* amorphous InGaZnO$_4$ (quenching rate = 3 K/ps) with one O atom replaced by Cl, Fermi level at the CB minimum, reservoirs ½Cl$_2$ and ½O$_2$: r2SCAN (remark: a learned potential made the glass; not checked against measurements) standard deviation over sites of the formation energy (charge +1) 0.65 eV
* Si2N2O in Cmc21, O on N's site next to a vacancy of N, charge +1, spin 1/2, about C1 symmetry, nucleus: O with 2 Si at 1.70 to 1.71 Å, part of the defect, 4.61 Å from the atom with the most spin: HSE06 (remark: this charge is never the stable one) net p spin on the atom (in its PAW sphere) 0.016 electrons
* GeH$_2$(SiH$_3$)-H in water, prior to attack on the bond marked by the dash: ωB97M-V/SMD//B3LYP-D4 Ge-H Wiberg bond order (bond to the leaving group) 0.97, intrinsic atomic orbital charge on the central Ge 0.23 e, intrinsic atomic orbital charge on the leaving H -0.09 e, HOMO energy -10.049 eV, LUMO energy (may be a diffuse state) 1.314 eV
* Al2O3 on cation-terminated In0.5Ga0.5As(001), O vacancy (charge +2; 5.8 Å into the amorphous Al2O3 from the interface; nearest its centre are Al at 2.1 Å, O at 2.5 Å and O at 2.5 Å) in a stack: PBEsol on HSE06 geometries (remark: atoms' shifts narrowly missed their lab check; one small model of the interface; the alloy is an ordered stand-in; atoms move off their sites) initial-state O 1s binding-energy shift caused by the defect (one atom 2.8 Å from the defect's centre) 0.12 eV, initial-state Al 2p binding-energy shift caused by the defect (one atom 2.9 Å from the defect's centre) 0.52 eV, initial-state O 1s binding-energy shift caused by the defect (one atom 2.9 Å from the defect's centre) 0.64 eV, initial-state O 1s binding-energy shift caused by the defect (one atom 3.1 Å from the defect's centre, the lower in value of 2 sorts there) 0.18 eV, initial-state O 1s binding-energy shift caused by the defect (one atom 3.1 Å from the defect's centre, the higher in value of 2 sorts there) 0.36 eV, initial-state O 1s binding-energy shift caused by the defect (one atom 3.3 Å from the defect's centre) 0.46 eV
* gaseous BH2(NEt2), name: (diethylamino)borane: B2GP-PLYP-D3(BJ)//ωB97X-D3(BJ) vertical ionization energy 9.34 eV
* gaseous Ti(NEtMe)2, name: bis(ethylmethylamido)titanium: ωB97M-V//ωB97X-D3(BJ) (remark: not checked against measurements) vertical ionization energy 5.72 eV, adiabatic ionization energy (the cation is rearranged) 5.22 eV
* gas-phase reaction La(iBu)3 → LaH(iBu)2 + Me2C=CH2: ωB97M(2)//PBE0-D3(BJ) (remark: not checked against measurements; the saddle lies below the separated products) activation enthalpy at 298 K (one step) 71.2 kJ/mol
* gas-phase reaction Ta(SiMe3)F4 → TaF4 + SiMe3: r²SCAN-D4//PBE0-D3(BJ) (remark: not checked against measurements) bond dissociation enthalpy at 298 K 228.9 kJ/mol